First-principles data

hydroxylated (101) face of α-cristobalite SiO$_2$ with 4.9 OH nm⁻² present as single silanols, band of the Si-O stretch of O bonded to Hf and Si (mixed with the Hf-O stretch of O bonded to Hf and Si; one mode per cell) at the reacting site after the step O-HfCl3* + H2 → O-HfHCl2* + HCl (earlier: HfCl4 binds at O-H and loses Cl as HCl), 1.6 nm² cell by DFT-PBEsol (remark: not checked against measurements; the product may have lower forms) -> infrared intensity (per cell, field normal to the surface) 290 km/mol